First-principles data

Crystal  Space group  System  Theory  Theoretical band gap [eV]
Y2S2Te  Immm, no. 71  -  DFT-HSE06  2.64
ordered Ge0.5SiSn0.5PbC2  P1, no. 1  -1% [001] uniaxial strain  DFT-PBEsol  0.61
In4Sn  C2/m, no. 12  -  AM05  0.00
Y6As2PSb3  C2/m  -  HSE12  0.00